Simulation summary

formula; space group; case; functional; result
CrB-type YGe(110) slab; Cmcm; outermost layer Y, subsurface Ge; DFT-r2SCAN; outer atoms move out from slab middle (Y) -0.23 Å
tetragonal Ga6NiCe(102) slab; P4/mmm; outermost layer Ga, subsurface 2 Ga; DFT-r2SCAN; outer atoms move out from slab middle (Ga) -0.41 Å
trigonal W2InScO8(0001) slab; P-3m1; outermost layer a half-occupied layer of In, subsurface O; r²SCAN+U; outer atoms move out from slab middle (In) -0.28 Å
tetragonal lithium calcium germanate(101) slab; I-42m; outermost layer a half-occupied layer of Ca, subsurface O; DFT-r2SCAN; outer atoms move out from slab middle (Ca) -0.32 Å
MnInO3; P63cm; (10-10) surface, ending in O over MnInO, O and MnInO3; r²SCAN+U; outer atoms move out from slab middle (O) -0.06 Å
orthorhombic ReThB4(010) slab; Cmmm; outermost layer Th, subsurface 2 B; DFT-r2SCAN; outer atoms move out from slab middle (Th) -0.01 Å
Li3Ba2NbN4; C2/c; (001) surface, ending in Li over BaN; DFT-r2SCAN; outer atoms move out from slab middle (Li) -0.24 Å
triclinic RbNTeO3F4(100) slab; P-1; outermost layer O, subsurface O, a half-occupied layer of N2F4 and Rb; DFT-r2SCAN; outer atoms move out from slab middle (O) -0.13 Å
tetragonal Al2ZrSc(110) slab; P4/mmm; outermost layer Al2ZrSc, subsurface Al2ZrSc; DFT-r2SCAN; "outer atoms move out from slab middle (Sc) 0.11 Å; outer atoms move out from slab middle (Zr) 0.01 Å; outer atoms move out from slab middle (Al) -0.11 Å"
cubic RhSr2(110) slab; Fm-3m; outermost layer RhSr2, subsurface RhSr2; DFT-r2SCAN; "outer atoms move out from slab middle (Sr) 0.03 Å; outer atoms move out from slab middle (Rh) -0.26 Å"
tetragonal SnPdSrGe2(100) slab; I4mm; outermost layer SnPdSrGe2, subsurface SnPdSrGe2; DFT-r2SCAN; "outer atoms move out from slab middle (Pd) -0.26 Å; outer atoms move out from slab middle (Sn) 0.16 Å; outer atoms move out from slab middle (Sr) -0.09 Å"
chalcostibite copper antimony disulphide(001) slab; -; outermost layer CuS, subsurface S; r²SCAN+rVV10; "outer atoms move out from slab middle (Cu) -0.44 Å; outer atoms move out from slab middle (S) 0.12 Å"
orthorhombic Mn3As(110) slab; Cmcm; outermost layer Mn, subsurface As; DFT-r2SCAN; outer atoms move out from slab middle (Mn) 0.10 Å
trigonal Ru2PtBa6O12Cl2(01-11) slab; P-3m1; outermost layer O, subsurface Ba and BaO2Cl; DFT-r2SCAN; outer atoms move out from slab middle (O) 0.08 Å
monoclinic Cr2GaKO8(001) slab; C2/m; outermost layer a half-occupied layer of K, subsurface O; DFT-r2SCAN; outer atoms move out from slab middle (K) -0.24 Å
LaPt2Sn2; P21/m; (100) surface, ending in Sn over PtSn; DFT-r2SCAN; outer atoms move out from slab middle (Sn) 0.22 Å
monoclinic Al3Fe2Si3(010) slab; P21/c; outermost layer Al, subsurface Fe4Al4Si6; DFT-r2SCAN; outer atoms move out from slab middle (Al) -0.30 Å
Ho2AlSi2; Immm; (011) surface, ending in HoSi over Al; DFT-r2SCAN; "outer atoms move out from slab middle (Si) 0.03 Å; outer atoms move out from slab middle (Ho) 0.01 Å"
orthorhombic Sc5SeS4(010) slab; Immm; outermost layer Sc5SeS4, subsurface Sc5SeS4; DFT-r2SCAN; "outer atoms move out from slab middle (Sc) -0.19 Å; outer atoms move out from slab middle (Se) 0.41 Å; outer atoms move out from slab middle (S) 0.15 Å"
orthorhombic tricopper silicide(001) slab; Pmmn; outermost layer Cu, subsurface Si; DFT-r2SCAN; outer atoms move out from slab middle (Cu) -0.15 Å
Y3Ru; Pnma; (001) surface, ending in 2 Y over Y; DFT-r2SCAN; outer atoms move out from slab middle (Y) -0.04 Å
monoclinic SrVO6P(010) slab; P21/c; outermost layer O, subsurface Sr, O and O; DFT-r2SCAN; outer atoms move out from slab middle (O) -0.18 Å
rhombohedral Ta2Ba3O8(01-15) slab; R-3m; outermost layer O, subsurface 2 O; DFT-r2SCAN; outer atoms move out from slab middle (O) -0.14 Å
tetragonal Al2SbP(001) slab; I-42d; outermost layer a half-occupied layer of Al, subsurface SbP; r²SCAN+rVV10; outer atoms move out from slab middle (Al) -1.64 Å